Computed values

According to rev-vdW-DF2, the band of the antisymmetric Si-C stretch of CH3 bonded to Si (mixed with the motion of the slab's own bonds; rock of CH3 bonded to Si; 2 modes per cell) at the reacting site before the step O-SiMe3* + ZrCl4 → O-ZrCl3* + SiMe3Cl (earlier: SiMe3(NMe2) binds at O-H and loses NMe2 as HNMe2) on (101) surface of α-cristobalite SiO₂ with 4.9 Q³ silanols/nm² (A_cell = 1.6 nm²) (remark: not checked against measurements; less sure, as it couples to atoms that were held) has an infrared intensity (per cell, field normal to the surface) of 0.1 km/mol.